{"formula": "HfPt3S8", "sg": "P-3m1", "case": "-1.5% biaxial strain in the (0001) plane", "xc": "r²SCAN+D3(BJ)", "cell length a [Å]": 3.513, "unit-cell parameter c [Å]": 21.70, "density ρ [g/cc]": 7.305, "average nearest-neighbor distance [Å]": 2.413, "minimum first-shell coordination distance d_min of Pt [Å]": 2.377, "longest Pt–neighbour distance in the first coordination sphere [Å]": 2.382}
{"formula": "PtCaBN", "sg": "P4/nmm", "xc": "PET-OMAD-S (machine-learned potential)", "atomic volume [Å^3/atom]": 13.3}
{"formula": "Ga₂Zn₃Se₆", "sg": "R3", "case": "+2% uniaxial strain along [0001]", "xc": "SG4", "atomic volume [Å^3/atom]": 23.6}
{"formula": "CuScSi", "sg": "P6₃/mmc", "case": "-0.8% biaxial strain in the (0001) plane", "xc": "DFT-LDA", "computed energy gap [eV]": 0.00}
{"formula": "Al₂InNAs₂", "sg": "Imm2", "case": "-1.5% biaxial strain in the (100) plane", "xc": "BLYP", "atomic volume [Å^3/atom]": 21.0}
{"formula": "Mo₂SrSi₂C", "sg": "P4/mmm", "xc": "PET-OMAD-S (machine-learned potential)", "remark": "without LO-TO splitting", "highest phonon wavenumber at q = 0 (without LO–TO splitting) [cm⁻¹]": 590}
{"formula": "TiGeSi", "sg": "C2/m", "xc": "SevenNet-l3i5 (machine-learned potential)", "remark": "doubtful: it relaxed to a cell whose proportions differ from the given one's by over 8%", "formation energy per atom [eV/atom]": -0.31}
{"formula": "AuSbS₂", "sg": "P1̄", "xc": "r²SCAN", "static dielectric constant": 14.9}
{"formula": "Pb2Sn2SSe3", "sg": "Pmm2", "case": "+1.5% uniaxial strain along [010]", "xc": "r²SCAN", "E(ε) − E(0) [meV atom⁻¹]": 2.339, "uniaxial stress (tension positive) [GPa]": 1.725}
{"formula": "Ti₂ZrHfP₂", "sg": "I4mm", "xc": "GGA-PBEsol", "lowest zone-center optical phonon frequency (negative if imaginary) [cm⁻¹]": 127.8}
{"formula": "InFrTe₂", "sg": "P6₃/mmc", "case": "on the lattice of FrLuTe2", "xc": "GGA-PBEsol", "remark": "without LO-TO splitting", "highest phonon wavenumber at q = 0 (without LO–TO splitting) [cm⁻¹]": 158}
{"formula": "Cs2SiCl5Br", "sg": "I4mm", "xc": "HSE", "computed Eg^dir [eV]": 4.133}
{"formula": "InPdCa₂", "sg": "Cmmm", "xc": "HISS", "atomic volume [Å^3/atom]": 25.5}
{"formula": "FeLaCa₂O₆", "sg": "Fm3̄m", "xc": "r²SCANh", "remark": "not the ground state", "maximum spin magnetic moment on a single atom [μ_B]": 2.804}
{"formula": "yttrium sesquiselenide", "sg": "C2/m", "case": "+3% biaxial strain in the (001) plane, other dimensions held", "xc": "SCAN0", "computed energy gap [eV]": 3.16}
{"formula": "Mg2CdHgSe4", "sg": "I-4", "xc": "HISS+SOC", "remark": "without LO-TO splitting", "highest phonon wavenumber at q = 0 (without LO–TO splitting) [cm⁻¹]": 294}
{"formula": "MoNb₂O₈", "sg": "P1", "xc": "GGA-PBEsol", "atomic volume [Å^3/atom]": 13.9}
{"formula": "Ag₃Ga", "sg": "P6̄m2", "xc": "MS-PBEl", "remark": "doubtful", "average vF [10⁵ m/s]": 11.14}
{"formula": "K3TaSeTe3", "sg": "R3m", "xc": "MACE-MPA-0 (machine-learned potential)", "G_VRH [GPa]": 5.64, "isotropic Young's modulus in the Voigt–Reuss–Hill (VRH) scheme [GPa]": 14.93, "single-crystal elastic constant C11 [GPa]": 21.83, "single-crystal elastic constant C12 [GPa]": 9.67, "single-crystal elastic constant C13 [GPa]": 9.29, "single-crystal elastic constant C33 [GPa]": 27.60}
{"formula": "W3Mo5", "sg": "P4mm", "xc": "EAM (force field)", "lowest zone-center optical phonon frequency (negative if imaginary) [cm⁻¹]": 74.04}
{"formula": "V₃Ta₂N₅", "sg": "P6̄m2", "xc": "PET-OMat-S (machine-learned potential)", "G_VRH [GPa]": 230.8, "isotropic Young's modulus in the Voigt–Reuss–Hill (VRH) scheme [GPa]": 562.2, "single-crystal elastic constant C11 [GPa]": 637.0, "single-crystal elastic constant C12 [GPa]": 164.4, "single-crystal elastic constant C13 [GPa]": 150.4, "single-crystal elastic constant C33 [GPa]": 801.9}
{"formula": "Mn₃Ir₃CrV", "sg": "P6̄m2", "case": "+1% uniaxial strain along [11-20]", "xc": "HSE", "remark": "doubtful: the cell isn't fully relaxed", "atomic volume [Å^3/atom]": 12.2}
{"formula": "TlGaInSb₃", "sg": "Cc", "xc": "r²SCAN", "formation energy per atom [eV/atom]": -0.12}
{"formula": "ZnAgYLa", "sg": "P4mm", "xc": "GGA-PBEsol", "elastic-constant Debye temperature TD [K]": 215.4}
{"formula": "Ru₂Mo₂VTi₃N₄", "sg": "C2", "xc": "r²SCAN", "DOS near EF (about ±0.4 eV) [states/eV per atom]": 0.605, "highest phonon frequency at q = 0 for the cell used in the calculation [cm⁻¹]": 660.5, "Ti₂MoRuN₂–V₂MoRuN₂ mixing energy (Imm2 endmembers as reference) [meV atom⁻¹]": 8.068}
{"formula": "Sr2AlGeP", "sg": "P21/m", "case": "on the lattice of Ca2AlGeP", "xc": "HSE", "computed energy gap [eV]": 0.18}
{"formula": "NiCoZrHf", "sg": "Amm2", "case": "-1% biaxial strain in the (001) plane", "xc": "r²SCAN", "lowest zone-center optical phonon frequency (negative if imaginary) [cm⁻¹]": 104.9}
{"formula": "Al₅P₃AsSb", "sg": "R3m", "xc": "HISS", "computed Eg^dir [eV]": 1.793, "hole effective mass (harmonic mean over directions) [m_e]": 0.284}
{"formula": "CoNb₂Si₂", "sg": "Immm", "xc": "r²SCAN", "formation energy per atom [eV/atom]": -0.69}
{"formula": "CuRh₂Hf", "sg": "P4/mmm", "xc": "GGA-PBEsol", "atomic volume [Å^3/atom]": 14.4}
{"formula": "TiY₃B₈", "sg": "P6/mmm", "xc": "r²SCAN", "computed energy gap [eV]": 0.00}
{"formula": "Sc₃YS₈", "sg": "P1", "xc": "GGA-PBEsol", "hole effective mass (harmonic mean over directions) [m_e]": 0.845, "G_VRH [GPa]": 35.55, "isotropic Young's modulus in the Voigt–Reuss–Hill (VRH) scheme [GPa]": 93.27, "highest phonon frequency at q = 0 for the cell used in the calculation [cm⁻¹]": 509.5, "YS₂–ScS₂ mixing energy (C2/m endmembers as reference) [meV atom⁻¹]": 10.54, "Voigt-Reuss-Hill Poisson ratio ν_VRH": 0.312}